First-principles data

Zr2AuGa [Pmmm, no. 47] by HISS+SOC → volume 19.0 Å³ per atom
Sc2InAlN4 [R3m, no. 160] by DD-r2SCANH → theoretical min. direct gap 2.788 eV
Ca2HgZnS4 [R3m, no. 160] by r2SCAN+D4 → volume 26.3 Å³ per atom
half-Heusler MgCuSb by WC → theoretical E_gap 0.00 eV
Zn5Ag3Al4 [Cm, no. 8] by DFT-LDA → E_form -0.03 eV atom⁻¹
epsilon-titanium monoxide, biaxial ε_∥ = -0.8%, (10-10) plane by GFN1-xTB (tight binding) → electronic density of states near the Fermi level (within about 0.2 eV) 0.846 states/eV per atom, energy difference ΔE with respect to the unstrained lattice 0.951 meV atom⁻¹, mean biaxial stress (tension positive) -2.339 GPa
CdAgBi [P63mc] by r²SCAN → C33 72.73 GPa, C44 10.42 GPa, ν_H 0.452
Rb3TaTe2Po2 [Fmm2, no. 42] by PET-MAD-S 1.6 (machine-learned potential) → volume 44.1 Å³ per atom
BeAl2Te3Se [P1] by r²SCAN → average distance d_avg from Se to the 3 nearest atoms 2.381 Å
lanthanum lutetium oxide (LaLuO3) [Pnma, no. 62] by r²SCAN → longest O bond length in the first coordination shell 2.531 Å
MgCN2 [R-3m] by GGA-PBEsol → lowest Γ-point phonon frequency excluding acoustic modes (imaginary reported as negative) 257.2 cm⁻¹, phonon thermal conductivity κ_ph in the plane normal to c at 300 K 20.23 W m-1 K-1
LiMgBi [R-3m, no. 166] by GGA-PBEsol → E_form -0.43 eV atom⁻¹